First-principles data

FeNiB2 (space group Pmc21), -1.5% uniaxial strain along [100] | DFT (PBE) | lattice constant a: 3.006 Å | unit-cell edge length b: 3.951 Å | lattice parameter c: 5.299 Å | volumetric mass density: 7.187 g cm⁻³ | mean nearest-neighbor separation: 1.955 Å | shortest Ni–neighbor distance in the first coordination shell: 2.104 Å
In2GaAlO6 (space group P-6m2) | SevenNet-l3i5 (machine-learned potential) | minimum optical phonon frequency ω_min at the Γ point (imaginary modes negative): 85.59 cm⁻¹
BeZnSe2 (space group P3m1), +3% shear deformation between [1-100] and [0001] | DFT (PBEsol) (remark: without LO-TO splitting) | highest Γ-point phonon frequency: 507 cm⁻¹
TaNb2N3 (space group P-3m1) | DFT (PBE) | E_form: -1.0 eV per atom
W4MoC5 (space group Cm), -2% uniaxial strain along [010] | DFT (PBEsol) | calculated bandgap: 0.0 eV
ordered PbS0.125Se0.875 (space group Amm2), uniaxial [100] strain of +2% | rev-vdW-DF2 | average volume per atom: 30 Å³/atom
RuIrO4 (space group Cmmm) | DFT-LDA | minimum optical phonon frequency ω_min at the Γ point (imaginary modes negative): 179.8 cm⁻¹
Cu3Au-type TiPt3, +1% equibiaxial strain in (110) | DFT (PBE) | Fermi velocity averaged over the Fermi surface: 2.731 10⁵ m/s | ΔE vs. the undeformed cell: 4.382 meV atom⁻¹ | average of the two in-plane principal stresses (tension taken as positive): 4.434 GPa
4H-SiC (space group P6_3mc), biaxially strained by +4.5% in the (0001) plane, cell otherwise fixed | MACE-MPA-0 (machine-learned potential) | ΔE vs. the undeformed cell: 72.38 meV atom⁻¹ | average of the two in-plane principal stresses (tension taken as positive): 21.83 GPa
RbAu (space group Pm-3m), -1.5% equibiaxial strain in (001) | DFT (PBE) | ΔE vs. the undeformed cell: 1.339 meV atom⁻¹ | average of the two in-plane principal stresses (tension taken as positive): -0.365 GPa
KGeI3 (space group R3m) | r2SCAN meta-GGA | calculated lowest direct bandgap: 1.177 eV
CoBr2, freestanding sheet | r2SCAN+rVV10 (remark: not the ground state; doubtful) | ionization potential (IP): 6.6 eV
Ga4InN5 (space group R-3m) | DFT (PBEsol) (remark: without LO-TO splitting) | highest Γ-point phonon frequency: 622 cm⁻¹
ordered W0.5Mo0.5O3 (space group I4/mmm), biaxially strained by +1.5% in the (100) plane, cell otherwise fixed | DFT (PBEsol) | ΔE vs. the undeformed cell: 8.200 meV atom⁻¹ | average of the two in-plane principal stresses (tension taken as positive): 6.798 GPa
ZnSc2SiO6 (space group I4/m) | GLLB-SC | electron effective mass: 1.44 m_e
Ni2AlGe (space group Fm-3m) | PET-OMat-S (machine-learned potential) | bulk modulus B0: 150 GPa